DFT results

| Crystal | Case | Theory | Remark | Result |
|---|---|---|---|---|
| Bi/Na-substituted BaTiO3 in the perovskite structure (1 Ba-site Bi and 1 Ba-site Na per 8 f.u.) | lowest-energy arrangement among those sampled, no residual stress, space group P4mm, pseudocubic axes a ≤ b ≤ c, single domain, 0 K, constant-strain conditions | DFT-LDA | the same calculation in r2SCAN+rVV10 missed its lab check; a very soft mode makes the permittivity uncertain along one axis; functionals give different space groups; the cell is polar, so this may be a frozen ferroelectric's response | mean static permittivity 322; static permittivity along a 469; static permittivity along b 469; static permittivity along c 26.2 |
| otherwise H-covered Si(001)-2×1 | band of the wag of GeH2 bonded to Ge and Si (mixed with the twist of GeH2 bonded to Ge and Si; bend of SiH bonded to three Si; one mode per cell) at the reacting site after the step Ge2H6(g) → Ge2H5* + H* (at the two atoms of one dimer (bare Si and bare Si)), 2.4 nm² cell | rev-vdW-DF2 | not checked against measurements; the product may have lower forms | infrared intensity (per cell, field normal to the surface) 26 km/mol |